First-principles data

The (100) surface plane of intermetallic Ti4CoCu3 in No. 107 (film 6.4 angstroms in thickness) was studied in PBEsol, where its vacuum work function equals 4.27 eV.

The (100) surface plane of chromium arsenide Cr2As in No. 129 (film 8.7 angstroms in thickness) was studied in MS0 (remark: doubtful), where its vacuum work function equals 4.20 eV.

The (110) surface plane of intermetallic Ti2Pd3Ag in No. 123 (film 8.0 angstroms in thickness) was studied in HSE06, where its vacuum work function equals 4.24 eV.

The (001) surface plane of intermetallic Au3In2Bi2 in No. 12 (film 5.7 angstroms in thickness) was studied in HSE06, where its vacuum work function equals 3.99 eV.

The (001) surface plane of intermetallic Au5Cu2 in No. 15 (film 3.6 angstroms in thickness) was studied in r2SCAN+SOC, where its vacuum work function equals 4.78 eV.

The (100) surface plane of intermetallic La2Rh2In in No. 127 (film 7.6 angstroms in thickness) was studied in r²SCAN, where its vacuum work function equals 2.17 eV.

Within PBEsol, the (101) surface plane of intermetallic CaPd2Au4 in No. 139 (film 12.7 angstroms in thickness) is found to have a vacuum work function of 5.01 eV.

Within r2SCAN+rVV10, the (101) surface plane of intermetallic Ni4AgAl5 in No. 123 (film 11.3 angstroms in thickness) is found to have a vacuum work function of 4.41 eV.

The (001) surface of Sr2Pd in Pnma (4.8 Å film) was studied in r²SCAN, where its vacuum work function equals 2.24 eV.

The (010) surface plane of intermetallic NiAgCu2Al6 in No. 8 (film 6.2 angstroms in thickness) was studied in r²SCAN, where its vacuum work function equals 4.66 eV.

The (110) surface plane of gamma-Ni (film 6.1 angstroms in thickness) was studied in PBEsol, where its vacuum work function equals 4.66 eV. In experiments on it, the work function is 5.04 eV (fcc, single crystal, (110) face, photoemission).

The (110) surface plane of intermetallic Ti3CrRu4 in No. 123 (film 10.7 angstroms in thickness) was studied in PBEsol (remark: doubtful), where its vacuum work function equals 4.64 eV.

The (100) surface plane of intermetallic Fe3Al in No. 139 (film 6.0 angstroms in thickness) was studied in HSE06 (remark: doubtful: the run may have ended in a false, metastable or unconverged electronic or spin state), where its vacuum work function equals 4.52 eV.

Within LDA, a (11-20) film of strontium palladium antimonide SrPdSb (roughly 9 angstroms thick, using the ordered phase's crystallographic axes, outermost antimony atoms replaced by bismuth) is found to have a vacuum work function of 4.10 eV.

The (010) surface plane of intermetallic Ca6Zn5Ga in No. 65 (film 7.6 angstroms in thickness) was studied in PBEsol, where its vacuum work function equals 3.13 eV.

Within PBEsol, the (100) surface of Ca2ScCu9 in C2/m (12.2 Å film) is found to have a vacuum work function of 3.37 eV.

Within r²SCAN, the (001) surface plane of intermetallic BaIn in No. 63 (film 5.5 angstroms in thickness) is found to have a vacuum work function of 2.39 eV.

Within vdW-DF-cx, the (110) surface plane of intermetallic HfIrCuAl in No. 216 (film 8.8 angstroms in thickness) is found to have a vacuum work function of 3.91 eV.

Within r2SCAN+rVV10, the (100) surface plane of intermetallic CaMg5Cu2 in No. 71 (film 10.2 angstroms in thickness) is found to have a vacuum work function of 3.59 eV.

A (110) film of intermetallic Y4PtIn3 (roughly 10 angstroms thick, using the ordered phase's crystallographic axes, outermost yttrium atoms replaced by lutetium) was studied in r²SCAN, where its vacuum work function equals 3.71 eV.

The (100) surface plane of intermetallic Sc2Au2Zn3 in No. 12 (film 13.2 angstroms in thickness) was studied in r2SCAN+rVV10, where its vacuum work function equals 3.81 eV.

Within r²SCAN, a (10-10) film of tantalum chromium aluminum carbide TaCrAlC (roughly 8 angstroms thick, using the ordered phase's crystallographic axes, outermost aluminum atoms replaced by silicon) (remark: doubtful) is found to have a vacuum work function of 4.38 eV.

Within HSE06, the (100) surface plane of CaAg2GeSi in No. 107 (film 4.3 angstroms in thickness) is found to have a vacuum work function of 3.67 eV.

Within HSE12s, the (10-11) surface of Pd7Ag6 in R-3m (4.4 Å film) is found to have a vacuum work function of 4.46 eV.